{"compound": "ZrSnO4", "space_group": "P2/c", "method": "r2SCAN", "G-modulus [GPa]": 79, "elastic modulus [GPa]": 208}